Simulation summary

AgAlSiSe4 in I-4 was studied in r²SCAN+rVV10, where its rms atomic displacement of silver per Cartesian direction at 298 K equals 0.150 Å, its rms atomic displacement of aluminum per Cartesian direction at 298 K equals 0.109 Å, its rms atomic displacement of silicon per Cartesian direction at 298 K equals 0.096 Å and its rms atomic displacement of selenium per Cartesian direction at 298 K equals 0.109 Å.

Within r²SCAN, Gd3Y13O24 in C2 is found to have an rms atomic displacement of gadolinium per Cartesian direction at 298 K of 0.062 Å, an rms atomic displacement of yttrium per Cartesian direction at 298 K of 0.063 Å and an rms atomic displacement of oxygen per Cartesian direction at 298 K of 0.075 Å.